Computed values

K4Pt2Te3Se [Cm, No. 8] was studied in DFT-HSE06, where its calculated E_gap equals 1.67 eV.
Within rVV10, CS2 [P42/mnm, No. 136] is found to have a calculated E_gap of 2.60 eV.
Within DFT-HSE06, Hg3STe2 [Imm2, No. 44] is found to have a calculated E_gap of 0.00 eV.
TaVSn2Se8 [P-1] was studied in r2SCAN+rVV10, where its calculated E_gap equals 0.00 eV.